Simulation summary

## Ta3Br7 (Cmce)
r2SCAN+rVV10 results
CB effective mass mn* within the layers: 7.4 m₀
electron effective mass for density of states calculations: 9.2 m₀
effective density of states in the conduction band at room temperature: 7e+20 cm^-3
gap to the next-higher conduction band: 0.00 eV
valence-band hole effective mass: 9.5 m₀
hole effective mass parallel to the layers: 11 m₀

## YB12H12 (C2/c)
r2SCAN results
CB effective mass mn* within the layers: 1.0 m₀
electron effective mass for density of states calculations: 3.8 m₀
effective density of states in the conduction band at room temperature: 1.8e+20 cm^-3
separation between the lowest conduction band and the next one of the same spin: 0.04 eV
valence-band hole effective mass: 6.6 m₀
hole effective mass parallel to the layers: 4.5 m₀

## CaMg(HAsO4)2·2H2O (P-1)
r2SCAN+rVV10 results
CB effective mass mn* within the layers: 0.51 m₀
electron effective mass for density of states calculations: 0.50 m₀
effective density of states in the conduction band at room temperature: 8.8e+18 cm^-3
gap to the next-higher conduction band: 1.62 eV
valence-band hole effective mass: 14 m₀
hole effective mass parallel to the layers: 17 m₀

## HgPdSe2 (C2/m)
r2SCAN+rVV10 results
CB effective mass mn* within the layers: 0.24 m₀
electron effective mass for density of states calculations: 1.1 m₀
effective density of states in the conduction band at room temperature: 2.7e+19 cm^-3
gap to the next-higher conduction band: 1.58 eV
valence-band hole effective mass: 0.66 m₀
hole effective mass parallel to the layers: 0.76 m₀

## Cu2TiSe3 (P21/m)
r2SCAN+rVV10 results
CB effective mass mn* within the layers: 0.57 m₀
electron effective mass for density of states calculations: 1.8 m₀
effective density of states in the conduction band at room temperature: 6.2e+19 cm^-3
gap to the next-higher conduction band: 0.03 eV
valence-band hole effective mass: 1.0 m₀
hole effective mass parallel to the layers: 0.70 m₀

## C22H24N6O12Zn2 (P-1)
r2SCAN+rVV10 results
CB effective mass mn* within the layers: 12 m₀
electron effective mass for density of states calculations: 10 m₀
effective density of states in the conduction band at room temperature: 8.1e+20 cm^-3
gap to the next-higher conduction band: 0.01 eV
valence-band hole effective mass: 36 m₀
hole effective mass parallel to the layers: 34 m₀

## InTiSn2Cl8 (P-1)
r2SCAN+U+rVV10 results
CB effective mass mn* within the layers: 2.5 m₀
electron effective mass for density of states calculations: 2.6 m₀
effective density of states in the conduction band at room temperature: 1e+20 cm^-3
separation between the lowest conduction band and the next one of the same spin: 0.10 eV
energy distance to the bottom of the conduction band of opposite spin: 0.58 eV
valence-band hole effective mass: 4.2 m₀

## MnPO3F·2H2O (P-1)
r2SCAN+U+rVV10 results
CB effective mass mn* within the layers: 0.49 m₀
electron effective mass for density of states calculations: 0.49 m₀
effective density of states in the conduction band at room temperature: 8.6e+18 cm^-3
separation between the lowest conduction band and the next one of the same spin: 0.95 eV
valence-band hole effective mass: 11 m₀
hole effective mass parallel to the layers: 19 m₀

## C5H4MnN2O5 (P21)
r2SCAN+rVV10 results
CB effective mass mn* within the layers: 7.8 m₀
electron effective mass for density of states calculations: 9.2 m₀
effective density of states in the conduction band at room temperature: 6.9e+20 cm^-3
separation between the lowest conduction band and the next one of the same spin: 0.04 eV
hole density-of-states effective mass: 22 m₀
Nv at room temperature: 2.6e+21 cm^-3

## titanium(III) bromide (P-1)
r2SCAN+U+rVV10 results
CB effective mass mn* within the layers: 3.5 m₀
electron effective mass for density of states calculations: 4.0 m₀
effective density of states in the conduction band at room temperature: 2e+20 cm^-3
separation between the lowest conduction band and the next one of the same spin: 0.03 eV
energy distance to the bottom of the conduction band of opposite spin: 0.60 eV
valence-band hole effective mass: 9.6 m₀

## Tm2(C2O4)3·6H2O (P-1)
r2SCAN+rVV10 results
CB effective mass mn* within the layers: 11 m₀
electron effective mass for density of states calculations: 5.3 m₀
effective density of states in the conduction band at room temperature: 3.1e+20 cm^-3
gap to the next-higher conduction band: 0.21 eV
valence-band hole effective mass: 12 m₀
hole effective mass parallel to the layers: 27 m₀

## Sn2SeS3 (Pmn21)
r2SCAN+rVV10 results
CB effective mass mn* within the layers: 0.36 m₀
electron effective mass for density of states calculations: 0.86 m₀
effective density of states in the conduction band at room temperature: 2e+19 cm^-3
gap to the next-higher conduction band: 0.00 eV
valence-band hole effective mass: 0.69 m₀
hole effective mass parallel to the layers: 0.51 m₀